First-principles data

formula	symmetry	system	theory	remark	result
CH3OH* → CH3* + OH* on Ir(211)	-	-	r²SCAN+rVV10//rev-vdW-DF2	not checked against measurements	reaction energy relative to isolated adsorbed species, without coadsorbate interactions -1.38 eV
clean Si0.5Ge0.5(100)-p(2×2) surface with buckled dimers	-	one impact of a neutral 25 eV Ar atom, incident along the normal, on a line that passes 0.68 Å from Ge 4.4 Å below the top and 1.25 Å from Si 5.8 Å below the top, slab at 0 K, at the moment of the greatest force on the projectile	r²SCAN molecular dynamics	one trajectory, not a mean	force felt by the impacting particle 33.0 eV/Å; instantaneous distance of the projectile from the nearest germanium atom 1.61 angstrom; projectile kinetic energy 2.17 eV
an adatom of Ti on free-standing monolayer arsenene (buckled honeycomb)	-	-	HSE06	depends on the cell's size; not checked against measurements	charge-neutral formation energy, hcp Ti reference 0.97 eV
zinc-blende GaAs	F-43m	P on As's site, neutral, 1e20 defects/cm³	PBEsol (partly with r²SCAN force constants) + T-matrix and Boltzmann transport	the same calculation in r2SCAN missed its lab check	average phonon-defect relaxation rate 1/τ at 0.5 THz, force-constant change only 0.00060 ns⁻¹; average phonon-defect relaxation rate 1/τ at 1 THz, force-constant change only 0.013 ns⁻¹; average phonon-defect relaxation rate 1/τ at 1.5 THz, force-constant change only 0.15 ns⁻¹; average phonon-defect relaxation rate 1/τ at 2 THz, force-constant change only 2.0 ns⁻¹; average phonon-defect relaxation rate 1/τ at 3 THz, force-constant change only 7.4 ns⁻¹; average phonon-defect relaxation rate 1/τ at 4 THz, force-constant change only 0.071 ns⁻¹
MeCpH adsorbed on Si-terminated PtSi(011) (axes b < a < c)	-	MeCpH: 1-methylcyclopentadiene	detailed balance with unit sticking on RPBE//rev-vdW-DF2	the same calculation in rev-vdW-DF2 missed its lab check on binding energies	log10 of the thermal desorption rate constant k_des in s⁻¹ at 200 °C 8.9; log10 of the thermal desorption rate constant k_des in s⁻¹ at 300 °C 10.6; log10 of the thermal desorption rate constant k_des in s⁻¹ at 400 °C 11.8
isolated neutral Mn–Cd atom pair	-	lowest electronic state found, relative to the separate atoms	scalar-relativistic r²SCAN	not checked against measurements	potential energy of interaction with the atoms 0.3 Å apart 7750.9 eV; potential energy of interaction with the atoms 0.35 Å apart 5214.1 eV; potential energy of interaction with the atoms 0.4 Å apart 3635.3 eV; potential energy of interaction with the atoms 0.45 Å apart 2618.1 eV; potential energy of interaction with the atoms 0.5 Å apart 1934.5 eV; potential energy of interaction with the atoms 0.6 Å apart 1042.2 eV
the reaction CCHCHCHCH(C)O* → CCHCCHCH(C)O* + H* on Ru(10-15)	-	-	optB88-vdW//rev-vdW-DF2	the same calculation in rev-vdW-DF2 missed its lab check	E_TS − E_IS, with the adsorbed reactant as initial state 1.42 eV
amorphous InGaZnO4	-	O atom (neighbours Ga at 1.85 Å (which has 4 O), In at 2.09 Å (5 O), In at 2.23 Å (5 O); 2.83 Å from the defect) at an O vacancy (charge +2; the missing O was bonded to 3 In and 1 Ga; nearest metals In at 2.2 Å, Ga at 2.2 Å, In at 2.4 Å, In at 2.9 Å and Zn at 3.5 Å), 1 eV broadening, energy scale calibrated to ZnO's measured peak	r²SCAN with half a core hole	not checked against measurements; a learned potential made the glass	O K-edge XAS peak cross-section (1st of 3 peaks) 0.92 Mb; O K-edge XAS intensity at the top of peak 2 of 3 (as a cross section) 0.97 Mb; O K-edge XAS peak height (absolute cross section, 3rd of 3 peaks) 0.93 Mb
4H-SiC	P63mc	F on C's site next to interstitial F, in its lowest form at each charge	r2SCAN	not checked against measurements	lowest of the three principal elastic dipole components, charge +1, Fermi level pinned to the VBM (positive = lattice dilation) 10.7 eV; intermediate principal value of the force dipole tensor (elastic dipole, positive for dilation of the crystal) in the +1 charge state, E_F at the valence band top 13.5 eV; P_1 in the +1 charge state for E_F = E_v (elastic dipole principal values ordered P_1 ≥ P_2 ≥ P_3, positive for dilatation of the crystal) 23.4 eV
polar orthorhombic (Pca21) HfO2	-	stress-free, uniform polarization reversal with oxygen crossing the cation planes, through Pbcm	r²SCAN+rVV10	-	anion switching displacement relative to the cations (mean) 0.689 angstrom; mean effective charge of an anion over its switching displacement -2.04 e
gas-phase dissociative electron attachment e⁻ + BMe2(NMe3) → BMe2⁻ + NMe3	-	-	PBE0-D3(BJ)//ωB97X-D3(BJ)	not checked against measurements	minimum energy thermochemically required for the reaction at 0 K 1.16 eV
α-cristobalite SiO2(101) with 4.9 single silanols per nm²	-	reaction O-BCl2* + H2O + H2O → O-BCl(OH)* + HCl + H2O (co-reactant's ligand exchange; following O-H* + BCl3 → O-BCl2* + HCl; the grafted B is bonded to one O of the surface), 1.63 nm² cell	r²SCAN+rVV10	-	TS distance between the H and O atoms that become bonded 0.98 angstrom; TS distance between the H and Cl atoms that become bonded 1.78 angstrom; TS distance between the B and O atoms that become bonded 1.40 angstrom; TS bond length of the shorter of the two O–H bonds that are cleaved 1.07 angstrom; transition-state interatomic distance of the O–H bond broken in the reaction, larger of two values 1.91 angstrom; TS bond length of the B–Cl bond that is cleaved 2.30 angstrom
amorphous In-Ga-Zn oxide (In:Ga:Zn = 1:1:4)	-	defect-free, quenched sample 4	r²SCAN ΔSCF	such values missed their lab check; a learned potential made the glass	shift in mean XPS binding energy difference (O 1s − In 3d), referenced to crystalline In2O3 0.05 eV; change in the site-averaged binding-energy spacing ΔE_B(O 1s − Ga 2p) on going from crystalline β-Ga2O3 to the sample -0.29 eV; shift in mean XPS binding energy difference (O 1s − Zn 2p), referenced to crystalline ZnO -0.37 eV
clean Ge(100)-p(2×2) with buckled dimers	-	C atom (in C2H6In; bonded to 3 H and In; one of 2 alike) of reacted InMe3 (split into C2H6In (on Ge) and CH3 (on Ge)), coverage 0.78 per nm²	HSE06 ΔSCF on r²SCAN+rVV10 geometries	its lab check passed, but had no case like this; other products may be lower	C 1s BE (vs. E_vac of the adsorbate-free surface, one-point calibration to experiment) 288.48 eV
amorphous Al2O3 with 7.2 OH per nm², carrying the product of O-H* + WF6 → O-WF5* + HF	-	reaction WF5* + H2 → WHF4* + HF, 1.11 nm² cell, gas at 10 Pa	transition-state theory on HSE06-D3(BJ)//r²SCAN+rVV10	not checked against measurements; one patch of a glass that a learned potential made; the precursor's own reaction is doubtful; the slab has a lower form	base-10 logarithm of the per-site net rate in s⁻¹ at 150 °C, assuming no competing reactions -17.3; base-10 logarithm of the per-site net rate in s⁻¹ at 250 °C, assuming no competing reactions -13.6; base-10 logarithm of the per-site net rate in s⁻¹ at 350 °C, assuming no competing reactions -11.1; base-10 logarithm of the per-site net rate in s⁻¹ at 450 °C, assuming no competing reactions -9.2
HfN	Fm-3m	H bound to the Hf vacancy, H next to 1 N	PBEsol on rescaled r²SCAN geometries	not checked against measurements	vacancy trapping energy of interstitial hydrogen neglecting zero-point energy (positive when trapping is favorable) 0.58 eV; energy released when the vacancy captures an interstitial H atom (positive if exothermic, with r²SCAN zero-point correction) 0.57 eV